Relaxed structures from a DFT study of W on Mg's site in MgZnO2 (Pmc21)

They can include metastable forms and reference structures, such as a clean host or a free molecule. Learned potentials proposed many of the starting structures, and made any amorphous part.

A periodic cell (Mg15O32WZn16, charge +4), relaxed in r2SCAN with forces of up to 0.11 eV/Å left:
64
Lattice="-6.5291 5.614 5.1527 -6.5291 5.614 -5.1527 -6.5291 -5.614 5.1527" pbc="T T T"
Mg -9.791 4.67 -2.577
Mg -6.527 4.594 -2.426
O -8.187 3.74 -2.002
O -4.865 3.74 -2.003
O -9.803 6.532 -1.98
Zn -11.417 3.939 -0.058
Zn -11.197 9.215 -0.068
Mg -9.69 0.935 -0.018
Mg -3.36 0.935 -0.018
Mg -6.526 0.991 0.011
Zn -8.161 3.737 -0.019
Zn -4.891 3.738 -0.019
Mg -9.795 6.533 -0.003
Mg -13.055 6.588 0.017
W -13.053 0.913 0.074
O -11.533 1.78 0.533
O -6.526 4.732 0.544
O -8.155 1.89 0.612
O -4.896 1.89 0.611
O -13.055 4.683 0.618
O -9.785 4.675 0.604
O -11.41 7.45 0.614
O -13.057 10.435 0.624
Mg -6.526 -0.935 2.55
Mg -6.525 4.535 2.481
Mg -9.791 -0.941 2.577
Zn -8.128 1.858 2.583
Zn -4.924 1.857 2.581
Mg -13.055 4.681 2.594
Mg -9.779 4.657 2.564
Zn -14.668 7.468 2.601
Zn -11.445 7.468 2.6
Zn -14.741 1.903 2.806
Zn -11.37 1.904 2.807
O -13.055 0.924 3.026
O -14.693 3.773 3.149
O -8.143 -1.873 3.163
O -4.911 -1.875 3.164
O -9.778 0.92 3.175
O -6.526 0.908 3.209
O -11.417 3.774 3.15
O -8.147 3.764 3.177
O -4.903 3.762 3.176
O -16.342 6.52 3.191
O -13.056 6.535 3.197
O -9.769 6.521 3.191
Zn -8.165 -1.676 5.094
Mg -13.055 0.966 5.088
Zn -8.381 3.603 5.086
Zn -14.655 3.797 5.142
Zn -11.455 3.795 5.144
Mg -9.787 0.922 5.152
O -8.046 -3.834 5.679
O -14.68 1.869 5.682
O -11.433 1.868 5.685
O -13.055 4.726 5.748
O -9.796 -0.938 5.756
O -8.17 1.837 5.767
O -16.315 4.716 5.765
O -9.795 4.715 5.764
Zn -14.917 1.99 7.591
Zn -11.207 1.982 7.597
Mg -9.801 -0.957 7.716
O -13.046 0.839 8.595

A periodic cell (Mg15O32WZn16, charge +2, atomic moments summing to 1.9 μB), relaxed in r2SCAN with forces of up to 0.50 eV/Å left:
64
Lattice="-6.5291 5.614 5.1527 -6.5291 5.614 -5.1527 -6.5291 -5.614 5.1527" pbc="T T T"
Mg -6.526 4.544 -2.527
O -8.18 3.744 -1.975
O -4.872 3.743 -1.975
O -9.81 6.524 -1.95
Zn -11.415 3.846 -0.06
Zn -11.323 9.284 -0.065
Mg -9.714 0.94 -0.048
Mg -3.338 0.941 -0.049
Mg -6.526 0.975 -0.011
Zn -4.899 3.75 0.016
Zn -8.153 3.75 0.016
Mg -13.055 6.566 0.015
Mg -9.785 6.558 0.029
W -13.053 0.945 0.326
O -11.372 1.88 0.581
O -8.151 1.875 0.595
O -4.901 1.875 0.595
O -13.056 4.671 0.612
O -9.796 4.683 0.602
O -6.526 4.757 0.575
O -11.419 7.47 0.594
O -13.055 10.243 0.602
Mg -9.788 -0.957 2.573
Mg -3.265 -0.957 2.573
Mg -6.526 -0.935 2.556
Zn -8.135 1.867 2.576
Zn -4.917 1.867 2.576
Mg -13.055 4.669 2.592
Mg -9.791 4.666 2.563
Mg -6.526 4.681 2.569
Zn -14.69 7.479 2.58
Zn -11.422 7.479 2.58
Zn -14.801 1.928 2.665
Zn -11.311 1.925 2.667
O -13.057 0.915 2.849
O -8.146 -1.871 3.138
O -4.906 -1.871 3.139
O -8.153 3.765 3.14
O -4.899 3.765 3.141
O -9.77 0.91 3.203
O -6.526 0.917 3.199
O -14.691 3.769 3.184
O -11.418 3.768 3.183
O -16.339 6.535 3.153
O -13.056 6.542 3.172
O -9.772 6.535 3.152
Mg -13.055 0.967 5.012
Zn -8.167 -1.77 5.092
Zn -8.259 3.669 5.086
Mg -9.796 0.943 5.183
Zn -14.676 3.763 5.184
Zn -11.435 3.762 5.182
O -8.208 -3.734 5.731
O -14.65 1.851 5.717
O -11.46 1.851 5.718
O -8.162 1.856 5.747
O -13.054 4.719 5.746
O -9.785 -0.932 5.755
O -16.335 4.71 5.752
O -9.775 4.71 5.751
Mg -9.79 -0.949 7.717
Zn -14.69 1.876 7.713
Zn -11.421 1.876 7.714
O -13.056 0.923 8.571

A periodic cell (Mg15O32WZn16, charge +3, atomic moments summing to 0.9 μB), relaxed in r2SCAN with forces of up to 0.32 eV/Å left:
64
Lattice="-6.5291 5.614 5.1527 -6.5291 5.614 -5.1527 -6.5291 -5.614 5.1527" pbc="T T T"
Mg -6.524 4.59 -2.482
O -8.176 3.745 -1.991
O -4.873 3.745 -1.99
O -9.811 6.53 -1.972
Mg -9.675 0.905 -0.053
Mg -3.375 0.906 -0.054
Zn -11.399 3.881 -0.055
Zn -11.303 9.267 -0.055
Mg -6.525 0.975 -0.003
Zn -8.151 3.743 -0.003
Zn -4.9 3.743 -0.002
Mg -13.054 6.562 0.004
Mg -9.795 6.552 0.009
W -13.054 0.982 0.158
O -11.41 1.777 0.52
O -8.15 1.879 0.597
O -4.9 1.879 0.597
O -13.054 4.652 0.605
O -9.785 4.68 0.597
O -6.526 4.746 0.567
O -11.425 7.464 0.594
O -13.054 10.379 0.642
Mg -6.525 -0.939 2.545
Mg -6.525 4.647 2.534
Mg -3.261 -0.95 2.568
Mg -9.789 -0.95 2.568
Zn -8.125 1.876 2.576
Zn -4.923 1.874 2.576
Mg -13.054 4.671 2.586
Mg -9.777 4.66 2.556
Zn -14.676 7.479 2.58
Zn -11.435 7.479 2.579
Zn -14.768 1.904 2.729
Zn -11.338 1.905 2.729
O -13.053 0.938 2.958
O -14.695 3.762 3.147
O -11.413 3.763 3.149
O -8.146 -1.869 3.155
O -4.903 -1.87 3.156
O -9.766 0.917 3.181
O -6.524 0.91 3.193
O -8.138 3.776 3.163
O -4.911 3.775 3.163
O -16.337 6.53 3.152
O -13.055 6.536 3.178
O -9.772 6.531 3.152
Mg -13.054 0.964 5.047
Zn -8.179 -1.732 5.096
Zn -8.281 3.654 5.096
Zn -14.671 3.763 5.147
Zn -11.44 3.761 5.148
Mg -9.784 0.938 5.161
O -8.168 -3.837 5.67
O -9.793 -0.934 5.749
O -14.664 1.853 5.698
O -11.443 1.852 5.699
O -8.154 1.851 5.747
O -16.322 4.688 5.75
O -13.055 4.707 5.734
O -9.789 4.689 5.75
Zn -14.792 1.938 7.644
Zn -11.316 1.939 7.645
Mg -9.802 -0.955 7.709
O -13.054 0.954 8.568

A periodic cell (Mg15O32WZn16), relaxed in r2SCAN with forces of up to 0.45 eV/Å left:
64
Lattice="-6.5291 5.614 5.1527 -6.5291 5.614 -5.1527 -6.5291 -5.614 5.1527" pbc="T T T"
Mg -6.539 4.724 -2.593
O -8.157 3.789 -2.025
O -4.914 3.808 -1.999
O -9.798 6.527 -1.842
Mg -3.438 0.807 -0.079
Mg -9.812 0.974 -0.06
Zn -11.396 9.411 -0.059
Mg -6.57 0.998 0.012
Zn -11.492 3.837 -0.014
Zn -8.157 3.764 -0.039
Zn -4.816 3.76 -0.017
Mg -9.788 6.588 0.137
O -11.517 1.864 0.524
O -8.213 1.894 0.583
O -4.903 1.871 0.583
O -9.795 4.669 0.593
O -6.503 4.658 0.604
O -12.998 4.887 0.631
O -11.419 7.561 0.583
O -13.004 10.359 0.579
O -1.768 1.013 0.918
Mg -6.499 -0.868 2.517
Mg -9.864 -0.847 2.515
Mg -6.465 4.529 2.547
Mg -16.259 4.662 2.529
Zn -14.655 7.523 2.532
Mg -3.253 -0.906 2.556
Zn -11.496 1.881 2.592
Zn -8.185 1.896 2.57
Zn -4.824 1.856 2.571
Mg -9.806 4.633 2.55
Mg -13.069 4.716 2.577
Zn -11.495 7.545 2.556
Zn -14.714 1.875 2.745
O -8.196 -1.591 3.016
O -4.893 -1.824 3.147
O -6.513 1.001 3.13
O -11.456 3.749 3.114
O -4.807 3.723 3.117
O -16.258 6.545 3.134
O -9.91 6.506 3.123
O -9.845 1.004 3.151
O -14.666 3.746 3.207
O -8.149 3.793 3.169
O -13.078 6.578 3.209
O -13.067 0.939 3.276
W -6.815 -4.381 5.003
Zn -7.937 -1.92 5.026
Mg -9.752 0.926 5.125
Mg -6.509 1.07 5.1
Zn -11.5 3.666 5.097
Mg -13.08 0.933 5.243
Zn -14.695 3.742 5.233
Zn -8.174 3.812 5.165
O -9.664 -0.971 5.704
O -11.412 1.801 5.737
O -8.16 1.917 5.701
O -9.907 4.576 5.734
O -16.329 4.749 5.707
O -13.045 4.725 5.705
O -14.667 1.871 5.932
Zn -11.275 1.958 7.669
Zn -14.804 2.052 7.989
O -12.677 0.705 8.454

A periodic cell (Mg15O32WZn16, atomic moments summing to 1.8 μB), relaxed in r2SCAN with forces of up to 0.13 eV/Å left:
64
Lattice="-6.5291 5.614 5.1527 -6.5291 5.614 -5.1527 -6.5291 -5.614 5.1527" pbc="T T T"
Mg -6.535 4.704 -2.592
O -8.161 3.798 -2.019
O -4.906 3.803 -1.993
O -9.853 6.562 -1.804
Mg -3.37 0.846 -0.067
Mg -9.79 0.964 -0.082
Zn -11.451 3.849 -0.057
Mg -6.541 0.994 -0.009
Zn -8.146 3.774 -0.025
Zn -4.845 3.771 -0.001
Zn -11.382 9.395 -0.049
Mg -9.806 6.577 0.146
O -11.493 1.852 0.428
O -8.19 1.888 0.553
O -4.882 1.873 0.582
O -9.789 4.668 0.616
O -6.506 4.681 0.648
O -13.023 4.823 0.578
O -11.435 7.55 0.601
O -13.033 10.322 0.556
O -1.802 0.864 1.137
Mg -9.82 -0.882 2.548
Mg -6.488 -0.874 2.519
Mg -3.222 -0.841 2.499
Zn -11.469 1.884 2.536
Zn -8.172 1.915 2.54
Mg -13.079 4.7 2.535
Zn -14.655 7.528 2.537
Zn -4.862 1.901 2.581
Mg -9.807 4.634 2.57
Mg -6.494 4.682 2.617
Zn -11.452 7.539 2.574
Zn -14.713 1.874 2.856
O -8.152 -1.71 3.005
O -4.853 -1.779 3.12
O -9.825 0.993 3.132
O -6.528 0.994 3.132
O -11.467 3.745 3.091
O -4.845 3.791 3.126
O -16.261 6.535 3.114
O -9.827 6.525 3.122
O -14.678 3.762 3.204
O -8.144 3.796 3.154
O -13.055 6.565 3.18
O -13.016 0.926 3.274
Zn -8.012 -2.004 5.043
Mg -9.761 0.942 5.116
Mg -6.518 1.04 5.103
Zn -11.521 3.664 5.083
Zn -8.213 3.775 5.135
W -6.851 -4.443 5.242
Mg -13.044 0.932 5.229
Zn -14.698 3.756 5.229
O -9.684 -0.956 5.677
O -8.159 1.9 5.705
O -9.926 4.577 5.673
O -16.332 4.747 5.733
O -13.054 4.73 5.705
O -11.405 1.814 5.751
O -14.662 1.859 5.84
Mg -9.74 -0.949 7.652
Zn -11.3 1.969 7.708
Zn -14.703 1.965 7.872
O -12.891 0.968 8.445

A periodic cell (Mg15O32WZn16, charge +1, atomic moments summing to 0.9 μB), relaxed in r2SCAN with forces of up to 0.44 eV/Å left:
64
Lattice="-6.5291 5.614 5.1527 -6.5291 5.614 -5.1527 -6.5291 -5.614 5.1527" pbc="T T T"
Mg -6.558 4.697 -2.62
O -8.168 3.786 -2.011
O -4.924 3.802 -2.013
O -9.846 6.536 -1.871
Mg -9.749 0.956 -0.059
Mg -3.384 0.833 -0.015
Mg -6.542 0.999 0.006
Zn -8.139 3.776 -0.025
Zn -4.841 3.766 -0.024
Zn -11.451 3.932 -0.036
Zn -11.392 9.396 -0.048
Mg -9.81 6.595 0.083
O -11.476 1.877 0.534
O -13.072 10.375 0.507
O -8.185 1.9 0.576
O -4.89 1.882 0.586
O -9.781 4.697 0.609
O -6.499 4.683 0.628
O -13.019 4.852 0.617
O -11.427 7.556 0.608
O -1.706 0.984 0.981
Mg -9.829 -0.894 2.55
Mg -6.51 -0.878 2.526
Mg -3.257 -0.902 2.549
Zn -8.165 1.91 2.563
Zn -4.876 1.892 2.574
Mg -6.509 4.606 2.581
Mg -13.078 4.708 2.569
Mg -9.8 4.669 2.569
Zn -14.661 7.519 2.554
Zn -11.451 7.525 2.591
Zn -11.425 1.899 2.723
Zn -14.73 1.858 2.77
O -8.166 -1.73 3.031
O -11.449 3.776 3.124
O -4.851 3.777 3.132
O -16.304 6.528 3.134
O -4.899 -1.835 3.152
O -13.03 0.93 3.213
O -9.799 0.967 3.162
O -6.527 0.982 3.152
O -14.678 3.74 3.181
O -8.167 3.79 3.171
O -9.796 6.548 3.179
O -13.063 6.57 3.199
Zn -7.933 -1.982 5.036
Mg -9.739 0.894 5.141
Mg -6.524 1.062 5.122
Zn -11.52 3.684 5.117
W -6.649 -4.396 5.152
Mg -13.065 0.921 5.179
Zn -14.704 3.762 5.194
Zn -8.248 3.765 5.152
O -9.649 -1.015 5.68
O -11.413 1.793 5.718
O -8.172 1.901 5.729
O -9.93 4.587 5.737
O -16.339 4.744 5.734
O -13.07 4.727 5.715
O -14.669 1.863 5.792
Zn -11.288 1.962 7.647
Mg -9.745 -0.97 7.656
Zn -14.764 1.997 7.772
O -12.99 0.909 8.416

A periodic cell (Mg15O32WZn16, charge +1, atomic moments summing to 2.6 μB), relaxed in r2SCAN:
64
Lattice="-6.5291 5.614 5.1527 -6.5291 5.614 -5.1527 -6.5291 -5.614 5.1527" pbc="T T T"
Mg -9.772 4.68 -2.588
Mg -6.53 4.683 -2.604
O -8.149 3.771 -2.002
O -4.91 3.771 -2.001
O -9.805 6.533 -1.951
Mg -9.723 0.92 -0.016
Mg -3.336 0.92 -0.016
Mg -6.529 0.975 0.017
Zn -11.48 3.791 -0.037
Zn -8.171 3.753 -0.015
Zn -4.889 3.753 -0.015
Mg -9.82 6.561 0.016
Zn -11.415 9.376 -0.012
O -8.159 1.877 0.594
O -4.899 1.877 0.594
O -9.826 4.676 0.587
O -6.53 4.684 0.603
O -13.059 4.769 0.636
O -11.426 7.51 0.597
O -13.058 10.403 0.551
O -11.364 1.801 0.658
Mg -9.817 -0.933 2.565
Mg -6.53 -0.938 2.564
Zn -8.164 1.867 2.58
Zn -4.896 1.866 2.58
Mg -6.53 4.566 2.555
Mg -13.059 4.689 2.596
Mg -9.8 4.654 2.558
Zn -14.673 7.5 2.581
Zn -11.444 7.5 2.581
Zn -14.711 1.874 2.712
Zn -11.406 1.874 2.712
O -8.182 -1.833 3.129
O -4.878 -1.834 3.13
O -13.058 0.93 3.188
O -9.783 0.92 3.202
O -6.529 0.928 3.18
O -8.178 3.748 3.161
O -4.881 3.747 3.162
O -14.686 3.763 3.165
O -11.431 3.762 3.166
O -16.327 6.534 3.172
O -9.789 6.535 3.172
O -13.058 6.552 3.205
W -6.529 -4.33 5.029
Zn -8.108 -1.822 5.115
Zn -8.173 3.763 5.14
Mg -13.059 0.932 5.166
Mg -9.768 0.948 5.169
Mg -6.53 1.008 5.15
Zn -11.434 3.75 5.157
Zn -14.684 3.75 5.157
O -9.762 -0.938 5.74
O -11.425 1.85 5.725
O -14.693 1.85 5.725
O -8.162 1.896 5.75
O -13.059 4.705 5.747
O -8.223 -3.813 5.81
O -16.314 4.691 5.75
O -9.803 4.691 5.751
Mg -9.789 -0.96 7.71
Zn -14.766 1.933 7.679
Zn -11.351 1.932 7.68
O -13.059 0.854 8.292

A periodic cell (Mg15O32WZn16, charge +3, atomic moments summing to 0.9 μB), relaxed in r2SCAN with forces of up to 0.32 eV/Å left:
64
Lattice="-6.5291 5.614 5.1527 -6.5291 5.614 -5.1527 -6.5291 -5.614 5.1527" pbc="T T T"
Mg -9.812 4.63 -2.561
Mg -6.538 4.52 -2.487
O -8.195 3.719 -1.972
O -4.882 3.72 -1.967
O -9.832 6.499 -1.948
Zn -11.263 9.231 -0.069
Mg -9.747 0.916 -0.024
Mg -3.379 0.922 -0.026
Mg -6.555 0.96 0.011
Zn -8.178 3.721 0.018
Zn -4.917 3.727 0.021
Zn -11.436 3.845 -0.042
Mg -9.808 6.518 0.035
Mg -13.067 6.556 0.036
W -13.131 0.901 0.303
O -11.478 1.806 0.592
O -8.187 1.857 0.613
O -4.925 1.861 0.614
O -9.814 4.65 0.622
O -13.065 4.659 0.633
O -6.549 4.734 0.577
O -11.426 7.445 0.616
O -12.998 10.298 0.604
Mg -9.8 -0.973 2.588
Mg -6.537 -0.957 2.564
Zn -8.144 1.84 2.591
Zn -4.953 1.835 2.591
Mg -9.801 4.64 2.582
Mg -6.541 4.619 2.558
Mg -13.064 4.655 2.611
Zn -14.716 7.446 2.609
Zn -11.448 7.453 2.602
Zn -11.32 1.909 2.686
O -13.084 0.898 2.797
Zn -14.819 1.904 2.754
O -8.155 -1.901 3.149
O -4.926 -1.903 3.165
O -9.788 0.893 3.215
O -6.548 0.886 3.224
O -14.703 3.748 3.186
O -11.43 3.744 3.197
O -8.161 3.743 3.174
O -4.913 3.738 3.155
O -16.373 6.505 3.179
O -13.077 6.524 3.194
O -9.78 6.512 3.179
Mg -13.064 0.944 5.036
Zn -8.176 -1.71 5.086
Zn -8.317 3.617 5.098
Mg -9.814 0.922 5.193
Zn -11.446 3.749 5.191
Zn -14.675 3.759 5.189
O -8.163 -3.745 5.696
O -14.669 1.828 5.706
O -11.477 1.834 5.734
O -9.807 -0.952 5.764
O -8.179 1.834 5.774
O -16.33 4.688 5.771
O -13.058 4.7 5.758
O -9.776 4.699 5.771
Mg -9.807 -0.973 7.724
Zn -14.779 1.89 7.672
Zn -11.402 1.874 7.709
O -13.086 0.869 8.671

A periodic cell (Mg15O32WZn16, charge +3, atomic moments summing to 0.9 μB), relaxed in r2SCAN with forces of up to 0.31 eV/Å left:
64
Lattice="-6.5291 5.614 5.1527 -6.5291 5.614 -5.1527 -6.5291 -5.614 5.1527" pbc="T T T"
Mg -9.789 4.659 -2.566
Mg -6.522 4.571 -2.496
O -8.172 3.746 -1.973
O -4.871 3.745 -1.974
O -9.811 6.527 -1.952
Mg -9.68 0.909 -0.041
Mg -3.372 0.908 -0.043
Mg -6.525 0.977 0.009
Zn -8.146 3.744 0.016
Zn -4.902 3.747 0.014
Zn -11.399 3.882 -0.048
Mg -13.052 6.565 0.023
Mg -9.792 6.553 0.031
Zn -11.304 9.273 -0.046
W -13.06 0.998 0.241
O -11.407 1.788 0.552
O -8.151 1.878 0.61
O -4.897 1.879 0.608
O -13.051 4.654 0.621
O -9.785 4.679 0.61
O -6.524 4.752 0.592
O -11.421 7.468 0.608
O -13.048 10.362 0.631
Mg -9.784 -0.953 2.585
Mg -6.522 -0.937 2.564
Zn -8.119 1.874 2.588
Zn -4.923 1.874 2.586
Mg -13.051 4.673 2.601
Mg -9.776 4.659 2.57
Mg -6.522 4.657 2.569
Zn -14.675 7.479 2.594
Zn -11.43 7.479 2.592
Zn -14.788 1.922 2.748
Zn -11.314 1.917 2.74
O -13.053 0.94 2.885
O -8.14 -1.879 3.163
O -4.904 -1.879 3.165
O -9.76 0.914 3.202
O -6.52 0.91 3.211
O -14.691 3.771 3.176
O -11.411 3.768 3.173
O -8.14 3.77 3.172
O -4.903 3.77 3.171
O -16.339 6.533 3.164
O -13.052 6.538 3.191
O -9.767 6.532 3.164
Mg -13.052 0.958 5.038
Zn -8.175 -1.727 5.103
Zn -8.275 3.661 5.106
Mg -9.781 0.941 5.182
Zn -14.667 3.77 5.179
Zn -11.44 3.764 5.174
O -8.175 -3.811 5.696
O -11.45 1.849 5.709
O -14.654 1.851 5.708
O -9.79 -0.933 5.763
O -8.152 1.857 5.763
O -16.323 4.693 5.767
O -13.05 4.713 5.754
O -9.785 4.695 5.768
Mg -9.798 -0.952 7.723
Zn -14.767 1.918 7.666
Zn -11.338 1.921 7.665
O -13.053 0.934 8.637

A periodic cell (Mg15O32WZn16, charge +1, atomic moments summing to 2.6 μB), relaxed in r2SCAN with forces of up to 0.12 eV/Å left:
64
Lattice="-6.5291 5.614 5.1527 -6.5291 5.614 -5.1527 -6.5291 -5.614 5.1527" pbc="T T T"
Mg -6.561 4.63 -2.497
O -8.202 3.738 -1.998
O -4.898 3.759 -2.021
O -9.785 6.533 -2.017
W -12.792 0.816 -0.097
Mg -9.775 0.922 -0.055
Zn -11.434 3.878 -0.057
Zn -11.38 9.421 -0.068
Mg -6.531 0.971 -0.037
Mg -3.268 0.959 -0.049
Zn -8.187 3.738 -0.017
Zn -4.885 3.738 -0.032
Mg -9.802 6.607 -0.047
O -4.891 1.862 0.546
O -6.535 4.704 0.532
O -11.431 7.541 0.531
O -8.175 1.861 0.56
O -11.385 1.961 0.61
O -13.07 4.732 0.572
O -9.799 4.734 0.566
O -13.177 10.294 0.661
Mg -3.277 -0.95 2.542
Mg -6.543 -0.947 2.53
Zn -14.694 1.863 2.53
Zn -8.155 1.864 2.545
Zn -4.899 1.853 2.53
Mg -6.528 4.617 2.489
Mg -13.065 4.674 2.543
Mg -9.798 4.681 2.533
Zn -14.678 7.482 2.545
Zn -11.443 7.497 2.524
Mg -9.795 -0.945 2.559
Zn -11.397 1.904 2.67
O -4.915 -1.876 3.129
O -8.162 -1.846 3.144
O -13.045 0.922 3.116
O -6.529 0.917 3.146
O -14.686 3.736 3.111
O -4.906 3.736 3.103
O -11.426 3.782 3.139
O -8.163 3.766 3.126
O -16.306 6.521 3.123
O -13.057 6.541 3.144
O -9.815 6.544 3.137
O -9.789 0.926 3.165
Zn -8.149 -1.858 5.12
Mg -9.788 0.934 5.137
Mg -13.067 0.963 5.104
Mg -6.53 0.995 5.113
Zn -14.671 3.744 5.099
Zn -8.277 3.707 5.094
Zn -11.449 3.768 5.127
O -8.094 -3.797 5.653
O -9.784 -0.934 5.722
O -14.685 1.864 5.7
O -11.431 1.861 5.697
O -8.172 1.87 5.707
O -16.273 4.687 5.749
O -13.065 4.711 5.716
O -9.824 4.71 5.728
Mg -9.794 -0.974 7.689
Zn -14.786 1.933 7.664
Zn -11.354 1.885 7.659
O -13.128 0.933 8.289

A periodic cell (Mg15O32WZn16, charge +1, atomic moments summing to 2.4 μB), relaxed in r2SCAN with forces of up to 0.40 eV/Å left:
64
Lattice="-6.5291 5.614 5.1527 -6.5291 5.614 -5.1527 -6.5291 -5.614 5.1527" pbc="T T T"
Mg -6.526 4.548 -2.512
O -8.181 3.74 -1.973
O -4.871 3.74 -1.973
O -9.815 6.522 -1.952
Zn -11.417 3.845 -0.062
Zn -11.321 9.286 -0.064
Mg -9.72 0.943 -0.049
Mg -3.333 0.943 -0.049
Mg -6.526 0.976 -0.013
Zn -8.154 3.755 0.019
Zn -4.897 3.754 0.019
Mg -13.055 6.569 0.009
Mg -9.784 6.56 0.025
W -13.055 0.912 0.351
O -11.379 1.882 0.573
O -8.152 1.876 0.589
O -4.9 1.875 0.59
O -13.055 4.682 0.611
O -9.796 4.688 0.603
O -6.525 4.756 0.582
O -11.419 7.468 0.591
O -13.054 10.218 0.619
Mg -9.79 -0.957 2.571
Mg -3.263 -0.957 2.571
Mg -6.526 -0.938 2.553
Zn -8.136 1.865 2.572
Zn -4.916 1.865 2.573
Mg -13.055 4.672 2.588
Mg -9.787 4.669 2.562
Mg -6.526 4.687 2.573
Zn -14.692 7.478 2.577
Zn -11.42 7.477 2.577
Zn -14.796 1.926 2.667
Zn -11.317 1.924 2.669
O -13.056 0.912 2.879
O -8.148 -1.869 3.134
O -4.904 -1.869 3.134
O -8.151 3.763 3.137
O -4.901 3.762 3.138
O -9.766 0.908 3.201
O -6.526 0.913 3.196
O -14.694 3.777 3.176
O -11.416 3.776 3.176
O -16.337 6.535 3.154
O -13.056 6.543 3.172
O -9.773 6.535 3.153
Mg -13.055 0.969 5.026
Zn -8.164 -1.768 5.09
Zn -8.26 3.672 5.087
Mg -9.796 0.946 5.178
Zn -14.675 3.762 5.177
Zn -11.435 3.761 5.176
O -8.203 -3.73 5.724
O -14.655 1.854 5.712
O -11.454 1.853 5.713
O -8.162 1.855 5.743
O -13.055 4.724 5.744
O -9.785 -0.926 5.755
O -16.332 4.714 5.752
O -9.778 4.715 5.752
Mg -9.794 -0.945 7.715
Zn -14.678 1.869 7.712
Zn -11.432 1.869 7.713
O -13.055 0.918 8.583

A periodic cell (Mg39O80WZn40, charge +4), relaxed in r2SCAN with forces of up to 0.30 eV/Å left:
160
Lattice="13.0582 0 0 6.5291 5.614 -10.3053 6.5291 11.228 5.1527" pbc="T T T"
Mg 9.815 4.627 -7.701
Mg 13.058 4.648 -7.72
Mg 16.3 4.626 -7.7
Zn 11.46 7.503 -7.696
Zn 14.656 7.503 -7.696
Mg 9.821 10.303 -7.716
Mg 13.057 10.289 -7.73
Mg 16.293 10.301 -7.716
Mg 19.586 10.316 -7.695
Mg 6.528 4.584 -7.507
Zn 8.226 7.517 -7.389
Zn 17.892 7.514 -7.39
O 6.53 6.531 -7.234
O 17.947 9.395 -7.168
O 21.225 9.397 -7.166
O 9.816 6.508 -7.122
O 13.058 6.514 -7.115
O 16.3 6.508 -7.123
O 11.429 9.374 -7.137
O 14.684 9.374 -7.137
O 13.06 12.163 -7.119
O 16.313 12.163 -7.111
O 19.587 12.177 -7.13
O 22.864 12.165 -7.111
Zn 11.442 3.745 -5.182
Zn 14.672 3.74 -5.181
Mg 13.058 12.153 -5.153
Mg 19.587 12.201 -5.161
Zn 14.948 14.803 -5.217
Zn 24.229 14.804 -5.219
Zn 4.856 3.689 -5.132
Zn 8.197 3.69 -5.132
Mg 6.53 6.541 -5.131
Mg 9.841 6.537 -5.121
Mg 16.275 6.536 -5.121
Mg 13.058 6.56 -5.144
Zn 11.441 9.346 -5.143
Zn 14.672 9.348 -5.143
Zn 8.17 9.391 -5.124
Zn 17.943 9.384 -5.128
Mg 9.786 12.142 -5.141
Mg 16.333 12.141 -5.14
Zn 18.001 14.966 -5.142
Zn 21.178 14.963 -5.138
O 8.173 7.462 -4.659
O 17.944 7.459 -4.659
O 6.527 4.656 -4.627
O 11.441 7.465 -4.551
O 14.676 7.466 -4.553
O 16.313 10.284 -4.551
O 19.584 10.316 -4.587
O 17.944 13.094 -4.579
O 21.231 13.092 -4.577
O 9.811 4.662 -4.54
O 13.058 4.676 -4.546
O 16.302 4.662 -4.539
O 9.803 10.286 -4.55
O 13.057 10.301 -4.536
O 11.431 13.06 -4.548
O 14.687 13.059 -4.548
O 16.32 15.939 -4.519
O 22.857 15.94 -4.519
O 19.589 15.952 -4.534
O 13.059 16.055 -4.473
Zn 11.163 1.993 -2.691
Zn 14.949 1.99 -2.687
Zn 4.937 1.858 -2.572
Zn 8.118 1.858 -2.574
Mg 6.527 4.641 -2.624
Mg 9.77 4.689 -2.578
Mg 13.057 4.67 -2.598
Mg 16.342 4.689 -2.577
Zn 8.165 7.485 -2.626
Zn 11.443 7.491 -2.564
Zn 14.673 7.491 -2.567
Zn 17.954 7.483 -2.625
Mg 9.802 10.249 -2.579
Mg 16.314 10.248 -2.581
Mg 13.058 10.259 -2.567
Mg 19.586 10.268 -2.61
Zn 11.423 13.052 -2.553
Zn 14.692 13.052 -2.553
Zn 17.959 13.076 -2.598
Zn 21.215 13.075 -2.596
O 6.53 6.519 -2.05
O 4.893 3.741 -2.003
O 8.162 3.74 -2.004
O 11.428 3.743 -1.959
O 14.685 3.742 -1.959
O 9.788 6.542 -1.987
O 16.328 6.542 -1.987
O 8.153 9.352 -2.027
O 11.429 9.359 -1.974
O 14.688 9.359 -1.974
O 17.963 9.351 -2.027
O 9.782 12.126 -1.994
O 13.058 12.135 -1.958
O 16.334 12.125 -1.997
O 19.587 12.131 -2
O 11.397 14.947 -1.982
O 14.718 14.947 -1.983
O 17.968 14.953 -1.991
O 21.206 14.953 -1.99
O 13.059 6.506 -1.941
Mg 6.53 6.587 -0.06
Mg 19.587 12.174 -0.051
Mg 3.376 0.921 0.01
Mg 9.684 0.921 0.009
Mg 6.53 0.981 0.034
Zn 4.93 3.767 -0.012
Zn 8.125 3.767 -0.013
Zn 11.394 3.991 -0.032
Zn 14.718 3.992 -0.033
Mg 9.765 6.62 -0.013
Mg 13.059 6.63 0.025
Mg 16.351 6.619 -0.013
Zn 8.161 9.368 -0.046
Zn 11.432 9.359 0.008
Zn 14.691 9.358 0.008
Zn 17.957 9.367 -0.046
Mg 9.794 12.153 -0.043
Mg 13.059 12.153 0.01
Mg 16.324 12.153 -0.045
W 13.059 0.917 0.119
O 1.523 1.781 0.558
O 11.537 1.782 0.554
O 4.899 1.898 0.614
O 8.161 1.898 0.614
O 3.29 4.72 0.606
O 6.528 4.731 0.596
O 9.765 4.721 0.606
O 13.056 4.698 0.623
O 8.136 7.502 0.578
O 11.406 7.473 0.601
O 14.712 7.473 0.603
O 17.982 7.502 0.577
O 9.779 10.305 0.592
O 13.061 10.294 0.627
O 16.34 10.307 0.593
O 19.588 10.331 0.602
O 11.411 13.049 0.606
O 14.708 13.049 0.604
O 17.965 13.069 0.591
O 21.21 13.066 0.593
Zn 4.903 7.45 2.548
Zn 8.161 7.45 2.549
Mg 6.531 10.123 2.511
Mg 9.805 10.263 2.543
Mg 16.312 10.264 2.544
Zn 11.415 7.5 2.588
Zn 14.701 7.5 2.591
Mg 13.059 10.259 2.591
O 8.167 9.376 3.188
O 11.414 9.383 3.188
O 14.704 9.383 3.191
O 17.951 9.376 3.187
O 9.787 12.129 3.223
O 13.057 12.132 3.217
O 16.328 12.13 3.222
O 19.592 12.039 3.489
